compound & space group & case & functional & remark & electron affinity [eV] & experiment \\
\hline
trigonal WSSe & P-3m1 & isolated sheet, 2-layer stack & PBE+D3(BJ) & - & 3.4 & - \\
Li2PbGeS4 & I-42m & (100) surface, 13.0 Å film & r2SCAN & - & 4.2 & - \\
chalcopyrite zinc germanium diphosphide (110) surface & - & 5.8 Å thick & HSE06 & - & 4.9 & ZnGeP2 (I-42d): electron affinity 3.58 eV \\
CdCl2-type NiCl2 & R-3m & sheet, 4 layers & LDA & - & 5.9 & - \\
germanium (110) surface & - & 8.0 Å thick hydrogen-passivated film & PBE & - & 3.6 & - \\
rhombohedral SnHfO3 & R-3 & isolated sheet, 2-layer stack & HSE06@PBE & - & 2.1 & - \\
monoclinic Bi2Sb2Se3Te3 & Pm & isolated sheet, 2-layer stack & PBEsol+D3(BJ) & doubtful & 5.0 & - \\
wurtzite aluminium arsenide (11-20) surface & P63mc & 4.0 Å thick & RPBE & - & 3.4 & AlAs (F-43m): electron affinity 3.5 eV (300 K) \\
wurtzite AlP & P63mc & (10-10) surface, 6.7 Å film & r2SCAN+D3(BJ) & - & 3.8 & - \\
BAlN2 & Pmn21 & (010) surface, 20.2 Å film & RPBE & - & 4.5 & - \\
PbSnTe2 & - & thin (110)-oriented layer, ~10 Å thick ({100} of the parent cubic lattice) & PBEsol & - & 3.9 & - \\
chalcopyrite ZnSnP2 & I-42d & (110) surface, 4.0 Å film & PBEsol & - & 4.3 & ZnSnP2 (chalcopyrite, I-42d): electron affinity 4.25 eV \\
monoclinic ordered In0.75Ga0.25P (010) surface & Cm & 10.2 Å thick & HSE06@PBE & - & 3.7 & - \\
PdHfO3 & R-3 & (11-20) surface, 5.5 Å film & PBE & doubtful: the cells may differ in a second way, such as a distortion that only some of them made, so their differences needn't come from the stated change & 4.9 & - \\
BN & - & neutral B vacancy in a sheet, under +1.6% of biaxial strain in its plane, 32-atom cell & PBEsol & - & 5.9 & - \\
wurtzite zinc monoselenide (11-20) surface & P63mc & 8.1 Å thick & PBEsol+D3(BJ) & - & 3.7 & ZnSe (F-43m): electron affinity 4.09 eV (300 K) \\
trigonal GaAl2Sb3 (11-20) surface & P3m1 & 4.4 Å thick & PBE & - & 3.7 & - \\
wurtzite ZnO & P63mc & (10-10) surface, 8.4 Å film & LDA & - & 4.9 & electron affinity 4.6 eV (single crystal, (10-10) face, sputtered and annealed, extrapolated to time zero after annealing, ARUPS) \\
monoclinic chromium phosphorus tetrasulfide & C2/m & isolated sheet, 1 monolayer & rev-vdW-DF2 & - & 5.2 & - \\
CuPt-ordered In0.5Ga0.5Sb (11-20) surface & - & 9.1 Å thick & HSE06 & - & 3.7 & - \\
TiPBr & - & isolated sheet & LDA & doubtful & 4.2 & - \\
monoclinic Al5InAs6 (010) surface & Cm & 12.2 Å thick & PBEsol & - & 4.4 & - \\
InSb3Te6 & - & isolated sheet & PBE+D4 & doubtful & 4.6 & - \\
β-trisilicon tetranitride (0001) surface & P63/m & 5.9 Å thick & PBE & - & 3.9 & Si3N4 (amorphous): electron affinity 2.1 eV \\
tetragonal SnSi2Ge3 (100) surface & I-4m2 & 8.2 Å thick hydrogen-passivated film & PBEsol & - & 3.6 & - \\
Rh2O3(II)-type aluminum(III) oxide (100) surface & - & 7.1 Å thick & PBE & - & 2.1 & Al2O3 (phase not stated): electron affinity 1.35 eV \\
monoclinic barium carbonate (100) surface & C2/m & 6.7 Å thick & PBE & - & 1.5 & - \\
orthorhombic ordered Sn0.5Ge0.5O2 (100) surface & Pmn21 & 9.3 Å thick & PBE+D3(BJ) & - & 6.3 & - \\
orthorhombic ordered Ga0.4Al0.6Sb (100) surface & Imm2 & 8.7 Å thick & PBEsol & - & 4.1 & - \\
rhombohedral ordered CdS0.6Se0.4 (11-20) surface & R3m & 8.5 Å thick & MS2 & - & 4.3 & - \\
ZnCd2Hg3S3Te3 & Cm & (010) surface, 6.5 Å film & r2SCAN & - & 4.3 & - \\
chalcopyrite CuGaTe2 & I-42d & (110) surface, 6.4 Å film & HSE03 & - & 4.5 & - \\